First-principles data

formula & symmetry & theory & result \\
\hline
Hf4BN2 & Cmcm & r2SCAN+rVV10 & density ρ 13.23 g/cc; ΔE vs. competing phases 55 meV per atom; cohesive energy Ec 7.48 eV atom⁻¹; density of states at the Fermi energy 0.28 per eV per atom \\
Ga2GeO4(OH)2 & Pna21 & DFT-r2SCAN & STH binding energy 0.91 eV; hole polaron level depth (ε_pol − E_VBM) 2.30 eV \\